DFT results

| Compound | Symmetry | System | Theory | Remark | Result |
|---|---|---|---|---|---|
| InAs | F-43m | Sc on In's site at the intrinsic stacking fault on (111), charge 0 | PBEsol on rescaled r2SCAN geometries (VASP) | not checked against measurements | segregation energy at the site closest to the fault plane (negative = bound) -0.078 eV |
| InGaZnO4 with an amorphous structure | - | Ga atom (bonded to 6 O; 3.92 Å from the defect) at an O vacancy (charge 0; the missing O was bonded to 3 In and 1 Ga; nearest metals In at 1.7 Å, In at 2.2 Å, Ga at 2.2 Å, In at 2.3 Å and Ga at 3.5 Å) | HSE06 on r2SCAN geometries | such values missed their lab check; a learned potential made the glass; it may ionize in a larger cell | quadrupole interaction constant C_Q of the ⁷¹Ga nucleus 15.2 MHz |
| thermal ALD of Al3Ti on Al-terminated Al3Ti(110) from Ti(CH3CH(CH3)O)4, then Al(N(CH3)2)3, then H2 | - | doses: 10 Pa for 2 s then 100 Pa for 10 s then 100 Pa for 10 s, with 5 s purges | a mean-field microkinetic model on optB88-vdW//rev-vdW-DF2 (worse than guessing on published processes) | this model missed its lab check; the model has no sink for the precursor's carbon, so any that stays limits growth; saturation is unsure, as dense layers rebuild the surface; no growth of Al3Ti, with solid TiC favoured; that may be false, as this functional puts deposition too far uphill; not yet steady | net Al GPC at 100 °C 0.00 atoms/nm²; net Ti GPC at 100 °C 0.018 atoms/nm²; net Al GPC at 200 °C 0.013 atoms/nm²; net Ti GPC at 200 °C 0.0081 atoms/nm²; net Al GPC at 300 °C 0.019 atoms/nm²; net Ti GPC at 300 °C 0.00 atoms/nm² |
| Cu2O(100) with 5.6 bridging OH per nm² (a model of copper's native oxide), carrying the product of Mo(CO)6 → Mo(CO)5* + CO | - | reaction Mo(CO)5* + H2 → Mo(CO)4(H2)* + CO, 1.43 nm² cell, gas at 10 Pa | transition-state theory on optB88-vdW//r2SCAN+rVV10 | not checked against measurements; a lower path may exist; the ligand could probably leave far faster unaided | log10(net TOF / s⁻¹) at 150 °C, without competing reactions -8.4; log10(net TOF / s⁻¹) at 250 °C, without competing reactions -5.8; log10(net TOF / s⁻¹) at 350 °C, without competing reactions -4.1; log10(net TOF / s⁻¹) at 450 °C, without competing reactions -2.9 |
| reaction Ti(N(CH3)2)2(C2H4)Cl* → Ti(N(CH3)2)2Cl* + C2H4* on Al-terminated γ-TiAl(110) | - | - | RPBE//rev-vdW-DF2 | this method puts whole depositions too far uphill | ΔrE for separately adsorbed species 0.06 eV |
| a-InGaZnO (In:Ga:Zn = 1:2:1) | - | Ga atom (neighbours O at 1.83, 1.86 and 1.87 Å; nearest metal Zn at 2.91 Å; 1.9 Å from the defect) with the most spin in its sphere at an O vacancy (charge +1; the missing O was bonded to 2 Ga and 1 Zn; nearest metals Zn at 1.8 Å, Ga at 1.9 Å, Ga at 2.3 Å, Ga at 2.9 Å and Ga at 3.6 Å) | r2SCAN meta-GGA | not checked against measurements; a learned potential made the glass; this method's Ga and In couplings were 30 to 70% too small in two measured radicals; the isotropic part lacks core polarization; this form is never the stable one in HSE06 | ⁶⁹Ga isotropic hyperfine coupling constant 1927 MHz; ⁶⁹Ga hyperfine tensor principal component with the smallest absolute value 1856 MHz; ⁶⁹Ga HFC tensor principal value of intermediate magnitude 1858 MHz; ⁶⁹Ga hyperfine principal value (largest in magnitude) 2067 MHz |
| the reaction cyclo[CH(O)CHCHCHCHCHCHCH]* → cyclo[CHCHCHCHCHCHCHCH]* + O* on Cu(111) | - | - | harmonic transition-state theory on r2SCAN+rVV10//rev-vdW-DF2 | the same calculation in rev-vdW-DF2 missed its lab check on barriers | log10 of the forward rate constant in s⁻¹ at 200 °C 8.2; log10 of the forward rate constant in s⁻¹ at 300 °C 9.1; log10 of the forward rate constant in s⁻¹ at 400 °C 9.8; common logarithm of the rate constant of the back reaction in s⁻¹ per site, at 300 °C and unit coverages 1.5 |
| O at an interstitial site in amorphous In-Ga-Zn oxide (In:Ga:Zn = 2:1:3 at. ratio) | - | charge 0, as a peroxide ion, with O bonded to Zn at 1.95 Å, Zn at 2.13 Å, In at 2.24 Å, and O bonded to Zn at 2.02 Å, Ga at 2.16 Å, Zn at 2.47 Å | r2SCAN meta-GGA | a learned potential made the glass | d(O–O) 1.490 Å; highest harmonic vibrational frequency of the defect atoms (host fixed) 847 1/cm; ⟨q_Bader⟩ of those O atoms -0.72 e |
| cristobalite-like GeSe2 | I-42d | B incorporated on the Ge sublattice (BGe) | r2SCAN+rVV10 | - | net atomic charge of B from Bader analysis, defect charge state +1 0.96 e; net atomic charge of B from Bader analysis, defect charge state -1 0.86 e |
| a-InGaZnO (In:Ga:Zn = 1:1:4) | - | O atom (bonded to 1 In, 1 Ga and 1 Zn; to 1 In, 1 Ga and 2 Zn without the defect; 1.99 Å from the defect) at interstitial H (charge -1; as a hydroxyl; nearest metals Zn at 2.5 Å, In at 2.5 Å, Zn at 2.6 Å, Zn at 2.6 Å and In at 2.7 Å) | r2SCAN meta-GGA | such values missed their lab check; a learned potential made the glass; it may ionize in a larger cell; metals trap two of the electrons, and in HSE06 such forms are almost never as stable as charge +1; includes a lasting rearrangement of the glass | ¹⁷O quadrupolar coupling constant C_Q 4.24 MHz; quadrupolar asymmetry parameter ηQ 0.13 |
| W5Si3 | I4/mcm | randomly placed W atoms on Si sites, 6.2 per 100 lattice sites, or 17% of the Si sites | DFT (PBEsol) | - | crystallographic density Dx 15.5 g/cc; (V − V_perfect)/V_perfect at equal number of lattice sites (uncertainty ≥ 0.5 pp) 2.7 % |
| initially clean Rh(100) after adsorption of 10.5 O atoms per nm² | - | 1.15 nm² cell | RPBE//r2SCAN+rVV10 | a rebuilt layer, which a real surface needn't reach; r2SCAN+rVV10 missed its lab check on level shifts | work function 5.85 eV; work function change relative to the unmodified surface 0.93 eV |
| amorphous In-Ga-Zn oxide (In:Ga:Zn = 1:3:6) | - | O atom (neighbours Ga at 1.88 Å (which has 4 O), Zn at 1.98 Å (4 O), Zn at 2.10 Å (4 O), In at 2.25 Å (5 O)), defect-free, quenched sample 2 | r2SCAN ΔSCF | not checked against measurements; a learned potential made the glass | ΔEB(O 1s) with respect to the pristine-film O average 0.46 eV |
| zinc blende GaSb | F-43m | In incorporated on the Ga sublattice (InGa), neutral, 1e20 defects/cm³, 300 K, relaxation-time approximation | PBEsol (partly with r2SCAN force constants) + T-matrix and Boltzmann transport | the same calculation in r2SCAN missed its lab check; the host's gap nearly or wholly closes in this functional | frequency below which phonons contribute 50% of κL 1.0 THz; MFP below which phonons contribute 50% of the lattice thermal conductivity 400 nm |
| formation of Hhfac* and OOH* from hfac* and H2O2* on Ir(111) | - | Hhfac: hexafluoroacetylacetone (enol), hfac: hexafluoroacetylacetonate | optB88-vdW//rev-vdW-DF2 | not checked against measurements | ΔrE for separately adsorbed species -0.08 eV |
| clean TiN(100) | - | reaction [C5HF6O2]* + Ru(tmm)(CO)3 → [C5HF6O2]Ru(tmm)(CO)2* + CO (Ru(tmm)(CO)3 = tricarbonyl(trimethylenemethane)ruthenium) at a full inhibitor layer of hexafluoroacetylacetone (enol) (bound by Hhfac → C5HO2F6* + ½ H2; 2.8 per nm²), 1.78 nm² cell | rev-vdW-DF2//r2SCAN+rVV10 | not checked against measurements; from a constrained structure, not a true saddle | transition-state energy relative to the separated reactants 5.80 eV |
| monoclinic HfO2 | - | H interstitial (H_{i}), charge -1 | r2SCAN meta-GGA | - | H–O distance to the 2nd nearest O atom 2.16 Å; radial H–O force constant kr (2nd closest neighbouring O atom) 3.0 eV/Å²; H–O distance (3rd nearest O atom) 2.16 Å; H–O stretching force constant for the 3rd nearest O atom 3.6 eV/Å²; separation between hydrogen and its 4th closest neighboring oxygen atom 2.23 Å; bond-stretching force constant k between H and its 4th closest O atom 2.9 eV/Å² |
| short-circuited Hf(0001)/Pca2_1-Hf0.5Zr0.5O2(001)/Hf(0001) heterostructure | - | 8 cation planes thick, ordered alloy, hcp Hf strained to fit the film, abrupt single-domain model, polarization counted from cubic fluorite | r2SCAN+rVV10 | not checked against measurements; the electrode is strained by up to 5.1% | zero-field Pz of the mid-film structure (cubic fluorite reference) 59.6 μC/cm2; D at the film center 60.7 μC/cm2; out-of-plane lattice strain in the center of the film relative to bulk under the same in-plane strain -0.3 % |
| 2×1-reconstructed Si(100) slab with both atoms of every dimer singly H-terminated | - | C atom (in C3H6O2; bonded to 2 H and 2 C) of reacted EtCOOH (inserted into a surface Si-Si bond), coverage 0.85 per nm² | HSE06 ΔSCF on r2SCAN+rVV10 geometries | not checked against measurements; other products may be lower | core-level C 1s binding-energy shift (relative to C bonded to 2 H and 2 C in gaseous EtCOOH) -1.76 eV |
| gas-phase dissociation IrMe(CO)4 → IrMe(CO)3 + CO | - | - | r2SCAN-D4//ωB97X-D3(BJ) | not checked against measurements | bond dissociation energy at 0 K 1.15 eV |
| a-Al2O3 slab with 7.2 surface OH per nm² | - | tetrakis(dimethylamido)hafnium adsorbed on a full inhibitor layer of aniline (bound by aniline + OH* → C6H6N* + H2O; 4.5 per nm²), less one molecule per cell,, 1.11 nm² cell | ωB97M-V//r2SCAN+rVV10 | not checked against measurements; one patch of a glass that a learned potential made; the slab has a lower form | adsorption energy for molecular (undissociated) adsorption, negative if favourable -0.85 eV |
| AlAs | F-43m | coherent twin boundary on (111), a rotation twin, under 2% tensile biaxial strain in the plane, repeated every 36 Å | HSE06 on r2SCAN geometries | not checked against measurements; a shift away from the gap comes only from the repetition | computed narrowing of the energy gap Eg -0.044 eV; valence band edge shift with respect to the perfect crystal -0.001 eV; CBM shift relative to the perfect crystal 0.043 eV |
| an isolated pair of neutral Na and Ca atoms | - | lowest electronic state found, head-on collision, by centre-of-mass energy | scalar-relativistic ωB97M-V | not checked against measurements | distance of closest approach at 1000 eV 0.4063 Å; distance of closest approach at 3000 eV 0.2468 Å |
| SiCl3OC(CH3)(CHC(CH3)(O)) on a PtSi(011) surface with an outermost Si layer (Miller indices for b < a < c) | - | - | optB88-vdW//rev-vdW-DF2 | the same calculation in rev-vdW-DF2 missed its lab check; a lower, chelated state may have been missed | adsorption energy (negative values indicate binding) -2.70 eV; ΔEf (references: CH4(g), H2O(g), SiH4(g), HCl(g), H2(g)) -0.42 eV |
| 4H-SiC | - | C-vacancy-assisted migration of C-site O, path: the lowest for long-range travel within one plane, charge +2 | HSE06 hybrid DFT | a rival form or path lies close; not checked against measurements | minimum eigenvalue of ΔPij = Pij(saddle) − ⟨Pij(ground state)⟩, averaged over orientations, P being the elastic dipole tensor (positive for expansion) -22.0 eV; middle principal value of the elastic dipole difference between the transition state and the orientational average of the ground state, positive for expansion -1.7 eV; largest principal value of the saddle-point elastic dipole tensor relative to the orientationally averaged ground-state dipole tensor (positive for lattice expansion) 31.4 eV |
| P42/nmc Hf0.75Zr0.25O2 containing 6.25% uncompensated V_O per O site | - | stress-free, one quasi-random Hf24Zr8O60 cell | r2SCAN meta-GGA | not checked against measurements; the tetragonal cell is distorted, and is tetragonal only on average | pseudocubic lattice parameter, shortest axis 5.065 Å; second-longest pseudocubic lattice parameter 5.072 Å; longest pseudocubic axis 5.181 Å |
| tetragonal (P4mm) KNbO3(001) sandwiched between short-circuited Ag(001) electrodes | - | 16 cation planes thick, ending in NbO2 below and KO above, fcc Ag strained to fit the film, abrupt single-domain model, polarized toward the top interface, reached by spontaneous reversal from the opposite polarity, planes counted from the interface that the polarization points away from | r2SCAN+rVV10 | not checked against measurements | mean net Bader charge on the cations of cation layer 13 2.83 e; mean net Bader charge on the cations of cation layer 14 0.84 e; mean net Bader charge on the cations of cation layer 15 2.81 e; mean net Bader charge on the cations of cation layer 16 0.82 e |
| gas-phase reaction GaH2(NEtMe) → GaH + HNEtMe | - | - | transition-state theory on ωB97M-V//PBE0-D3(BJ) | not checked against measurements | log10[k∞(200 °C)/s⁻¹] -14.9; log10[k∞(300 °C)/s⁻¹] -10.0; log10[k∞(400 °C)/s⁻¹] -6.5 |
| gas-phase dissociative electron attachment e⁻ + SiH2Me2 → SiHMe2⁻ + H | - | - | r2SCAN-D4//ωB97X-D3(BJ) | not checked against measurements | thermodynamic threshold (T = 0 K) 3.00 eV |
| antipolar Pbca-HfO2 with 12.5% of the host cations replaced by scandium and 3.12% of the oxygen sites left vacant to compensate | - | stress-free, one quasi-random Hf28Sc4O62 cell | DFT-LDA | not checked against measurements | pseudocubic lattice parameter, shortest axis 4.957 Å; second-longest pseudocubic lattice parameter 5.018 Å; longest pseudocubic axis 5.160 Å |
| CaZn2Al2 | I4/mmm | - | PBEsol + Boltzmann transport | the same calculation in r2SCAN missed its lab check | electron-phonon resistivity at 295 K along [100] 7.55 μΩ·cm; ρc(295 K), phonon-limited 10.0 μΩ·cm; phonon-limited electrical resistivity at 295 K, averaged over directions 8.22 μΩ·cm |
| the gas-phase dissociation PMe2(OSiMe3)⁺ → PMe2⁺ + OSiMe3 | - | - | ωB97M-V//ωB97X-D3(BJ) | not checked against measurements | fragmentation energy at 0 K 4.65 eV |